diffusion of the N self-interstitial along the Σ13 (510)[001] symmetric tilt grain boundary in rock-salt TiN by RPBE (remark: not checked against measurements) -> migration barrier along [001] 1.16 eV
niobium carbide [Fm-3m], Bi diffusion via vacancies, substitutional on the Nb site, paired with V_Nb by PBEsol on r2SCAN geometries (remark: not checked against measurements; the ideal crystal is unstable in this method; an upper bound; activation energies built on it missed their lab check) -> migration barrier in all three dimensions 4.02 eV
ruthenium monosilicide [Pm-3m], Al diffusion via vacancies, substitutional on the Ru site, paired with V_Ru by RPBE on r2SCAN geometries (remark: not checked against measurements; an upper bound; activation energies built on it missed their lab check) -> migration barrier in all three dimensions 3.46 eV, energy of the highest solute–vacancy exchange transition state above the lowest-energy solute–vacancy pair 1.18 eV
diffusion of the pair of substitutional Ti and a vacancy on Al sites along the Σ5 (210)[001] symmetric tilt grain boundary in L12 Al3Sc by DFT (r2SCAN) (remark: not checked against measurements; not relaxed in its magnetic state) -> migration barrier along [001] 1.06 eV, migration barrier along [1-20] 1.43 eV, excess migration barrier over bulk for the easiest direction -0.10 eV, migration barrier in the easiest direction minus the bulk's, plus the segregation energy -1.31 eV
Nb$_{4}$N$_{3}$ (niobium nitride) [I4/mmm], Os diffusion via vacancies, substitutional on the Nb site, paired with V_Nb by PBEsol on r2SCAN geometries (remark: not checked against measurements; activation energies built on it missed their lab check) -> migration energy in the (001) plane 3.31 eV, upper bound on the 3D migration barrier 4.31 eV, energy of the highest solute–vacancy exchange transition state above the lowest-energy solute–vacancy pair 2.88 eV
ditantalum nitride [P-31m], Mo interstitial migration by PBEsol on r2SCAN geometries (remark: not checked against measurements) -> migration energy in the (001) plane 1.89 eV, migration barrier in all three dimensions 2.09 eV
molybdenum disilicide [I4/mmm], Bi diffusion via vacancies, substitutional on the Si site, paired with V_Si by DFT (r2SCAN) (remark: not checked against measurements; activation energies built on it missed their lab check) -> migration energy in the (001) plane 1.10 eV, upper bound on the 3D migration barrier 2.15 eV, energy of the highest solute–vacancy exchange transition state above the lowest-energy solute–vacancy pair 0.49 eV
intermetallic RuTi [Pm-3m], Si diffusion via vacancies, substitutional on the Ru site, paired with V_Ru by DFT (r2SCAN) (remark: not checked against measurements; a structure wasn't relaxed in its final electronic state; an upper bound; activation energies built on it missed their lab check) -> migration barrier in all three dimensions 4.12 eV, energy of the highest solute–vacancy exchange transition state above the lowest-energy solute–vacancy pair 2.42 eV
diffusion of the pair of substitutional Ru and a vacancy on Al sites in bulk θ-CuAl2 by RPBE (remark: not checked against measurements) -> migration energy (E$_{m}$) 0.99 eV
hafnium diboride [P6/mmm], Bi diffusion via vacancies, substitutional on the Hf site, paired with V_Hf by RPBE on r2SCAN geometries (remark: not checked against measurements; an upper bound; activation energies built on it missed their lab check) -> migration energy in the (001) plane 5.69 eV, upper bound on the 3D migration barrier 8.44 eV, energy of the highest solute–vacancy exchange transition state above the lowest-energy solute–vacancy pair 1.33 eV
diffusion of the pair of substitutional S and a vacancy on Al sites along the coincidence interface of Al3Sc(111) with O-terminated α-quartz SiO2(0001), surface cell ratio 3:4, misorientation 30°, ε1 = 1.7% and ε2 = 1.7% in SiO$_{2}$ by DFT (PBEsol) (remark: the same calculation in r2SCAN missed its lab check; an idealized interface; a lower structure may exist) -> migration barrier along [10-1] 2.91 eV, migration barrier along [-12-1] 2.91 eV, excess migration barrier over bulk for the easiest direction 1.56 eV, migration barrier in the easiest direction minus the bulk's, plus the segregation energy -2.25 eV
diffusion of the pair of substitutional Al and a vacancy on Ta sites along the (11-21) twin boundary in WC-type TaN by DFT (r2SCAN) (remark: not checked against measurements) -> migration barrier along [1-100] 3.12 eV, migration barrier along [11-2-6] 3.12 eV
NbB2 [P6/mmm], Al migration by the vacancy mechanism, on Nb's site, paired with a vacancy of Nb by HSE06 on r2SCAN geometries (remark: not checked against measurements; a hybrid on so coarse a k-mesh is unreliable in a metal; activation energies built on it missed their lab check) -> migration energy in the (001) plane 5.21 eV
carbon [Fd-3m], N–vacancy pair moving on the C sublattice, path: the lowest for long-range travel, charge -1 by DFT (r2SCAN) (remark: a change of spin could lower the barrier) -> barrier height for migration 6.66 eV
niobium disilicide [P6$_{2}$22], Zn diffusion via vacancies, substitutional on the Si site, paired with V_Si by DFT (r2SCAN) (remark: not checked against measurements; activation energies built on it missed their lab check) -> migration energy along [001] 0.84 eV, upper bound on the 3D migration barrier 0.89 eV, energy of the highest solute–vacancy exchange transition state above the lowest-energy solute–vacancy pair 0.82 eV
Ti$_{2}$CN [I4$_{1}$/amd], Be interstitial migration, ordered alloy by PBEsol on r2SCAN geometries (remark: not checked against measurements) -> migration energy along [100] 1.86 eV, migration barrier in all three dimensions 1.99 eV, solution energy at the highest saddle point, relative to bulk Be 5.09 eV